binary-encounter-Bethe (BEB) theory on Hartree-Fock orbitals with an ωB97M-V threshold predicts that gaseous ScCl2(NHtBu) (name: (tert-butylamido)dichloroscandium) (remark: not checked against measurements) has a total ionisation cross section σ$_{ion}$ for 70 eV electrons of 21.8 Å², a total ionisation cross section σ$_{ion}$ for 100 eV electrons of 21.2 Å², a total ionisation cross section σ$_{ion}$ for 200 eV electrons of 16.8 Å², a total ionisation cross section σ$_{ion}$ for 500 eV electrons of 9.84 Å² and a total ionisation cross section σ$_{ion}$ for 1000 eV electrons of 5.96 Å².
binary-encounter-Bethe (BEB) theory on G0W0 levels//ωB97X-D3(BJ) gives gaseous PCl2(OSiMe3) (name: dichloro(trimethylsiloxy)phosphine) (remark: not checked against measurements) a total ionisation cross section σ$_{ion}$ for 70 eV electrons of 24.2 Å², a total ionisation cross section σ$_{ion}$ for 100 eV electrons of 23.3 Å², a total ionisation cross section σ$_{ion}$ for 200 eV electrons of 18.1 Å², a total ionisation cross section σ$_{ion}$ for 500 eV electrons of 10.5 Å² and a total ionisation cross section σ$_{ion}$ for 1000 eV electrons of 6.29 Å².
binary-encounter-Bethe (BEB) theory on G0W0 levels//ωB97X-D3(BJ) gives gaseous Ru(OMe)3 (name: trimethoxoruthenium) (remark: not checked against measurements) a total ionisation cross section σ$_{ion}$ for 70 eV electrons of 21.3 Å², a total ionisation cross section σ$_{ion}$ for 100 eV electrons of 21.2 Å², a total ionisation cross section σ$_{ion}$ for 200 eV electrons of 17.4 Å², a total ionisation cross section σ$_{ion}$ for 500 eV electrons of 10.5 Å² and a total ionisation cross section σ$_{ion}$ for 1000 eV electrons of 6.44 Å².